At the r2SCAN meta-GGA level, Cs3CuBr2F3 [P-1] shows a ΔEf of -2.2 eV atom⁻¹.
At the r2SCAN meta-GGA level, MnPt(CN)2 [I-4m2] shows a ΔEf of 0.1 eV atom⁻¹.
According to r²SCAN+rVV10, Hf5Sn2Te4S8 [C2/m] has a calculated density of 6.06 g/cm3, an energy relative to the most stable decomposition products of 46 meV atom⁻¹ and an atomisation energy per atom of 5.26 eV atom⁻¹.
At the HSE06 hybrid DFT level, cesium tungsten molybdenum oxide (Cs8WMo3O16) [Pm] shows a cell volume per atom of 24 A^3/atom.
At the r2SCAN meta-GGA level, NiRh3Al3 intermetallic [R-3] shows a cell volume per atom of 13 A^3/atom.
According to r2SCAN meta-GGA, mercury niobium selenide (Hg3Nb2Se4) [Imm2] has a calculated Eg of 0.0 eV.
At the r2SCAN meta-GGA level, nickel manganese iron selenide (NiMn2FeSe4) [I-4] shows a maximum on-site magnetic moment of 4.18 μ_B, a net magnetization of 0.26 T, a magnitude of the spin polarization at the Fermi level of 100 % and a ferromagnetic stabilization energy relative to the lowest competing magnetic order of -110 meV per magnetic atom.
At the r2SCAN meta-GGA level, calcium manganese iron oxide (Ca2MnFe2O8) [C2] shows a ΔEf of -2.2 eV atom⁻¹.
At the r²SCANh level, iron fluoride (FeF4) [P21/c] shows a calculated Eg of 2.8 eV.
According to r²SCAN+U+rVV10, rubidium manganese gold fluoride (Rb2MnAuF8) [C2/m] has a cell volume per atom of 16 A^3/atom.
According to r2SCAN meta-GGA, RaMn2Bi2 intermetallic [I4/mmm] has a calculated minimum direct band gap of 0.91 eV.
At the crystal optics for second-harmonic generation (r²SCAN+rVV10's bands, shifted to HSE06's gap) level, NaCaP [F-43m] (wavelength: 1550) shows a birefringence value (Δn) at λ = 1550 nm of 0.000.
According to r2SCAN meta-GGA, calcium iron platinum oxide (CaFe2PtO6) [C2/c] has a cell volume per atom of 12 A^3/atom.
At the DFT (PBE) level, europium aluminum tantalum oxide (Eu2AlTaO6) [C2/m] shows a ΔEf of -3.0 eV atom⁻¹.
At the r2SCAN meta-GGA level, NaSiH3 [P63mc] shows a calculated density of 1.01 g/cm3 and an atomisation energy per atom of 2.60 eV atom⁻¹.
According to LDA against the same mixture, Yb3Ga4Al5 intermetallic [P4/mmm] (compare: mixture) has a ΔE_LDA vs. competing-phase mixture of -14 meV atom⁻¹.